Formula & System & Method & Remark & Result \\
\hline
vitreous InGaZnO$_4$ & reaction Ga-O + NH3 → Ga-NH2 + H-O of one molecule with one Ga-O bond, scission of one typical 1.84 Å bond, first shell of attacked Ga: 4 O, of departing O: 2 Ga + 1 Zn, O-centered angles involving this bond 115° and 122° & PBE0-D3(BJ) on r2SCAN+rVV10 geometries & barely checked against measurements; a learned potential made the glass; other bonds change too; probably about 0.2 eV too low, to judge by coupled cluster on molecules; the search is unsure in glasses with a metal; includes the molecule's move from another atom, where it may react more easily; the attacked bond doesn't fully break & E$_{TS}$ − E(lowest state of the molecule beside the bond) 1.00 eV \\
hydroxylated β-Ga$_2$O$_3$ substrate, (010) face, OH site density 5.8 nm^-2 (terminal) and 5.8 nm^-2 (bridging) & reaction O-H* + Ga(iPr)3 → O-Ga(iPr)2* + C3H8 (first ligand exchange), 1.37 nm² surface cell & RPBE//r2SCAN+rVV10 & r2SCAN+rVV10 missed its lab check on barriers & forward reaction barrier from the adsorbed state 0.93 eV; transition state energy with respect to the isolated reactants 1.45 eV; E$_a$,rev (from adsorbed products) 1.96 eV; effective energy barrier including the desorption step (largest climb from any state to any later state) 1.45 eV \\
Si(111):H (1 H per top Si) & etch step (*Si)3SiH + NF2(g) → (*Si)3Si• + NHF2(g) (NF2• taking H), 1.15 nm² surface cell & r2SCAN+rVV10 & this method missed its lab check on barriers; semilocal DFT tends to lower or remove radicals' barriers & ΔE‡ relative to the adsorbed reactants 0.41 eV; barrier height relative to the separated reactants 0.29 eV; E$_a$,rev (from adsorbed products) 0.28 eV; overall E$_a$ (max. rise from any state to a later one, incl. desorption) 0.41 eV \\
α-cristobalite SiO$_2$ cut along the (101) plane and hydroxylated to 4.9 Q³ Si–OH groups per nm² & etch step (*NH)(*O)2SiF + HF(g) + H2O(g) → (*NH)(*O)SiF2 + *OH + H2O(g) (HF breaking the Si-O back bond, with H2O as the proton's relay; NH in place of one of the site's O neighbours), 1.63 nm² surface cell & HSE06-D3(BJ)//r2SCAN+rVV10 with a CCSD(T) cluster correction & r2SCAN+rVV10 missed its lab check on barriers & ΔE‡ relative to the adsorbed reactants 1.42 eV; barrier height relative to the separated reactants 0.26 eV; E$_a$,rev (from adsorbed products) 0.67 eV \\
Ta(110) with 7.3 F per nm² on its terrace & etch step *TaOF2 + *F → TaOF3(g) (the Ta is an adatom, and takes F from the terrace), 1.23 nm² cell & r2SCAN+rVV10 & not checked against measurements; the saddle may be that of another motion & reaction barrier 0.65 eV; reverse activation barrier relative to the adsorbed products 0.14 eV; overall activation barrier including product desorption (maximum energy increase from any state to a subsequent one) 3.45 eV \\
bare GaAs(110) surface & reaction AsH3(g) → AsH2* + H* (dissociative adsorption; AsH2 goes to the Ga atom and H to the As atom) at two top atoms that face each other across a trough (bare Ga and bare As), 1.35 nm² surface cell & HSE06-D3(BJ)//r2SCAN+rVV10 & r2SCAN+rVV10 missed its lab check on barriers & forward reaction barrier from the adsorbed state 0.46 eV; transition state energy with respect to the isolated reactants -0.38 eV; activation energy for the back reaction 0.24 eV \\
(100) facet of HfF$_4$ & ligand transfer F* + Ti(NMe2)4 → NMe2* + TiF(NMe2)3, which hands NMe2 to a top Hf atom (originally bonded to 6 F), 1.52 nm² surface cell & ωB97M-V//r2SCAN+rVV10 & r2SCAN+rVV10 missed its lab check on barriers; a higher saddle may lie on the way; a lower path may exist & intrinsic barrier from the adsorbed state 0.23 eV; TS energy relative to separated reactants -1.79 eV; reverse activation barrier relative to the adsorbed products 0.18 eV \\
pristine Cu(110) surface & reaction H2 → H* + H* (dissociative adsorption), 1.08 nm² surface cell & RPBE//r2SCAN+rVV10 & r2SCAN+rVV10 missed its lab check on barriers & forward reaction barrier from the adsorbed state 0.55 eV; transition state energy with respect to the isolated reactants 0.74 eV; activation energy for the back reaction 0.82 eV; overall energy barrier (largest rise from any state to a later one) 0.74 eV \\
HfO$_2$($\bar{1}$11) (monoclinic phase, bare surface) & ligand transfer O* + BBr3 → O-BBr2* + Br*, which hands Br to a top Hf atom (originally bonded to 6 O), 1.31 nm² surface cell & r2SCAN+rVV10 & not checked against measurements; a higher saddle may lie on the way & intrinsic barrier from the adsorbed state 0.27 eV \\
Ge(110):H (1 H per top Ge) & etch step (*Ge)(*GeH)2GeH + NH3(g) → (*GeH)2GeH(NH2) + *GeH (NH3 breaking the Ge-Ge back bond), 1.36 nm² surface cell & HSE06-D3(BJ)//r2SCAN+rVV10 with a ωB97M-V cluster correction & r2SCAN+rVV10 missed its lab check on barriers & ΔE‡ relative to the adsorbed reactants 1.56 eV; barrier height relative to the separated reactants 1.41 eV; energy barrier for the reverse reaction 0.56 eV; overall energy barrier (largest rise from any state to a later one) 1.56 eV \\
otherwise clean AlN(10-10) & reaction In(CH3)2* → InCH3* + CH3* (decomposition of an adsorbed fragment; the group's CH3 moves to a surface Al atom that is three or more bonds from its site, and its In atom bonds to a surface N atom that is two bonds from its site) at two bonded surface atoms (Al-H and N-In(CH3)2), 1.23 nm² cell & r2SCAN+rVV10 & this method missed its lab check on barriers; the saddle may be that of another motion & energy barrier 0.09 eV; backward energy barrier 0.44 eV \\
β-Si$_3$N$_4$(0001) slab with 6.0 NH$_2$ and 6.0 NH surface sites per nm² & reaction N-SiH2(NHtBu)* + NH2 → N-SiH(NHtBu)* + NH3 (hydrogen abstraction by a radical; following N-H* + SiH2(NHtBu)2 → N-SiH2(NHtBu)* + tBuNH2; the grafted Si is bonded to one NH of the surface), 1.50 nm² supercell & HSE06-D3(BJ)//r2SCAN+rVV10 & not checked against measurements & barrier height ΔE‡ referenced to the adsorbed reactant state 0.09 eV; E$_{TS}$ relative to the separated reactants -0.17 eV; activation barrier for the reverse reaction, starting from the adsorbed products 0.99 eV; overall E$_a$ (max. rise from any state to a later state, incl. desorption) 0.29 eV \\
4H-SiC(0001):OH (one OH per top Si) & reaction O-H* + WF6 → O-WF5* + HF (first ligand exchange), 0.98 nm² surface cell & HSE06-D3(BJ)//r2SCAN+rVV10 with a ωB97M-V cluster correction & r2SCAN+rVV10 missed its lab check on barriers; a lower path may exist; on the hexagonally stacked one of this polytype's two terraces & forward reaction barrier from the adsorbed state 0.94 eV; transition state energy with respect to the isolated reactants 0.62 eV; reverse barrier (from the adsorbed state) 0.85 eV; effective energy barrier including the desorption step (largest climb from any state to any later state) 0.94 eV \\
WO$_3$(001) (monoclinic phase, bare surface) & etch step SF4(g) → F (on 1 W) + SF3 (on 1 O) (SF4 breaking its S-F bond), 1.08 nm² surface cell & r2SCAN+rVV10 & not checked against measurements; a higher saddle may lie on the way & intrinsic barrier from the adsorbed state 1.31 eV; TS energy relative to separated reactants 0.29 eV; energy barrier for the back reaction 0.70 eV; overall barrier (largest rise from any state to a later one) 1.31 eV \\
α-AlF3(01-12) at its fivefold site & ligand transfer F* + SiCl(CH3)3 → Cl* + SiF(CH3)3, which hands Cl to a top Al atom (originally bonded to 5 F), 1.92 nm² cell & r2SCAN+rVV10 & this method missed its lab check on barriers & intrinsic barrier from the adsorbed state 0.61 eV; TS energy relative to separated reactants -0.54 eV; reverse activation barrier relative to the adsorbed products 0.66 eV \\
ZnF2(110) & ligand transfer F* + SiHCl(CH3)2 → H* + SiFCl(CH3)2, which hands H to a top Zn atom (originally bonded to 5 F), 1.65 nm² cell & ωB97M-V//r2SCAN+rVV10 & r2SCAN+rVV10 missed its lab check on barriers; a lower path may exist; the barrier may be largely the molecule's release from another site & intrinsic barrier from the adsorbed state 1.27 eV; TS energy relative to separated reactants 0.23 eV; reverse activation barrier relative to the adsorbed products 1.37 eV \\
fluorinated α-Al$_2$O$_3$ (0001) surface with an F coverage of 10.2 nm⁻² & ligand transfer F* + Zn(C2H5)2 → C2H5* + ZnF(C2H5), which hands C2H5 to a top Al atom (originally bonded to 2 O and 2 F), 1.37 nm² surface cell & rev-vdW-DF2//r2SCAN+rVV10 & r2SCAN+rVV10 missed its lab check on barriers; the starting site has a lower form & intrinsic barrier from the adsorbed state 0.05 eV; TS energy relative to separated reactants -0.45 eV; reverse activation barrier relative to the adsorbed products 0.09 eV \\
hydroxylated hexagonal La2O3(0001), with 10.0 OH per nm² & reaction O-H* + HfCp(NMe2)3 → O-Hf(C5H5)(NMe2)2* + HNMe2 (first ligand exchange), 1.20 nm² supercell & rev-vdW-DF2//r2SCAN+rVV10 & r2SCAN+rVV10 missed its lab check on barriers & barrier height ΔE‡ referenced to the adsorbed reactant state 0.26 eV; E$_{TS}$ relative to the separated reactants -0.86 eV; activation barrier for the reverse reaction, starting from the adsorbed products 0.80 eV; overall E$_a$ (max. rise from any state to a later state, incl. desorption) 0.26 eV \\
(111)-oriented bixbyite Y$_2$O$_3$ with a clean surface & ligand transfer O* + BF3 → O-BF2* + F*, which hands F to a top Y atom (originally bonded to 5 O), 1.94 nm² surface cell & r2SCAN+rVV10 & not checked against measurements; the ligand ends on another atom & intrinsic barrier from the adsorbed state 0.47 eV; TS energy relative to separated reactants -2.47 eV; energy barrier for the back reaction 0.48 eV \\
InAs (001) (beta2(2x4) reconstruction, otherwise clean) & reaction CH3* + H* → CH4(g) (recombinative desorption) at a threefold atom at the trench's edge and the dimer atom that it bears (In-CH3 and As-H), 2.96 nm² surface cell & rev-vdW-DF2//r2SCAN+rVV10 & r2SCAN+rVV10 missed its lab check on barriers; a higher saddle may lie on the way & energy barrier 1.53 eV; E$_a$,rev (from adsorbed products) 2.19 eV \\
H-free amorphous silicon oxycarbide with 9 at.% C (Si$_{42}$C$_{10}$O$_{64}$ model) & reaction Si-O + CH3OH → Si-OCH3 + H-O of one molecule with one Si-O bond, local geometry of one site selected for a low transition state: Si–O 1.67 Å, Si–O–Si 158°, 4 O nearest neighbours at the attacked Si, 2 Si at the leaving O & rev-vdW-DF2 on r2SCAN+rVV10 geometries & barely checked against measurements; the glass is a bond-switching model; other bonds change too; probably about 0.2 eV too low, to judge by coupled cluster on molecules; includes the molecule's move from another atom, where it may react more easily & E$_{TS}$ − E(lowest state of the molecule beside the bond) 0.71 eV \\
bare Pd(111) & reaction H2 → H* + H* (dissociative adsorption), 1.05 nm² cell & r2SCAN+rVV10 & this method missed its lab check on barriers; r2SCAN+rVV10's magnetism here may be an artefact & forward reaction barrier from the adsorbed state 0.04 eV; transition state energy with respect to the isolated reactants -0.32 eV; activation energy for the back reaction 0.89 eV; overall energy barrier (largest rise from any state to a later one) 0.04 eV \\
otherwise clean GaP(110) & reaction C2H5* + H* → C2H6(g) (recombinative desorption) at two bonded surface atoms (Ga-C2H5 and P-H), 1.25 nm² cell & HSE06-D3(BJ)//r2SCAN+rVV10 & r2SCAN+rVV10 missed its lab check on barriers; a higher saddle may lie on the way & energy barrier 1.82 eV; activation barrier for the reverse reaction, starting from the adsorbed products 1.92 eV \\
fluorinated rutile GeO$_2$(110) (5.6 nm⁻² terminal F, 5.6 nm⁻² bridging F) & etch step *GeF + HCl(g) → *GeF-Cl + H (on 1 O) (HCl splitting its H-Cl bond), 1.07 nm² surface cell & RPBE//r2SCAN+rVV10 & not checked against measurements; other bonds change too; sensitive to the slab's thickness & ΔE‡ relative to the adsorbed reactants 2.43 eV; barrier height relative to the separated reactants 2.46 eV; energy barrier for the reverse reaction 0.93 eV \\
clean ($\bar{1}$11) face of ZrO$_2$ in the monoclinic phase & etch step Br2(g) → Br (on 1 O) + Br (on 1 Zr) (Br2 breaking its Br-Br bond), 1.33 nm² surface cell & r2SCAN+rVV10 & not checked against measurements; a lower path may exist & ΔE‡ relative to the adsorbed reactants 0.28 eV; barrier height relative to the separated reactants -0.58 eV; energy barrier for the reverse reaction 0.12 eV \\
vitreous SnO$_2$ & reaction Sn-O + H2O → Sn-OH + H-O of one molecule with one Sn-O bond, at the bond with the most stable TS found & PBE0-D3(BJ) on r2SCAN+rVV10 geometries & barely checked against measurements; a learned potential made the glass; probably about 0.2 eV too low, to judge by coupled cluster on molecules; the search is unsure in glasses with a metal; the molecule may have easier ways to react; the attacked bond doesn't fully break & E$_{TS}$ − E(lowest state of the molecule beside the bond) 0.05 eV \\
InN(000$\bar{1}$):H & reaction GaCl(g) + H* → GaHCl* (insertion in a surface bond) at a surface N atom, 0.75 ML H coverage, 1.30 nm² surface cell & RPBE//r2SCAN+rVV10 & not checked against measurements & forward reaction barrier from the adsorbed state 1.81 eV; transition state energy with respect to the isolated reactants 0.98 eV; activation energy for the back reaction 0.88 eV \\
otherwise clean InP(111)A 2×2 surface & reaction AsH3(g) + Cl* → AsH2* + HCl(g) (exchange with a surface group; the molecule's H atom bonds to the surface group's Cl atom, and the rest of the molecule stays on the surface) at a surface In atom, H adsorbed on a neighbouring P atom, 1.80 nm² slab cell & HSE06-D3(BJ)//r2SCAN+rVV10 & not checked against measurements; the barrier may be largely the molecule's release from another site; the saddle may be that of another motion & forward reaction barrier from the adsorbed state 1.11 eV; transition state energy with respect to the isolated reactants 0.44 eV; E$_a$,rev (from adsorbed products) 0.10 eV; effective energy barrier including the desorption step (largest climb from any state to any later state) 1.52 eV \\